Computed values

Si3N4 (silicon nitride), primary Si recoil, β-Si3N4 structure, PKA coordinated by 4 N, 182-atom supercell, 0 K, recoil direction ~3° from [0001] and 31° from the direction to a bonded neighbor, impact parameter 0.1 Å with the Si atom 2.9 Å ahead, single trajectory at a PKA energy of 106 eV
functional: r²SCAN molecular dynamics
primary knock-on atom (PKA) kinetic energy Ek at a simulation time of 412.98 fs: 0.11 eV

InP (space group F-43m), recoiling In atom, bonded to 4 P, 144-atom cell at 0 K, kicked along [-1 -0.72 0.65], 11° from pointing at a bonded neighbour, on a line that passes 0.5 Å from the P atom 2.5 Å ahead, one trajectory after a recoil of 17.2 eV
functional: r²SCAN molecular dynamics
primary knock-on atom (PKA) kinetic energy Ek at a simulation time of 73.48 fs: 2.29 eV
primary knock-on atom (PKA) kinetic energy Ek at a simulation time of 110.25 fs: 1.04 eV
primary knock-on atom (PKA) kinetic energy Ek at a simulation time of 166.73 fs: 0.36 eV
primary knock-on atom (PKA) kinetic energy Ek at a simulation time of 251.06 fs: 0.13 eV
primary knock-on atom (PKA) kinetic energy Ek at a simulation time of 370.88 fs: 0.92 eV
primary knock-on atom (PKA) kinetic energy Ek at a simulation time of 557.96 fs: 1.76 eV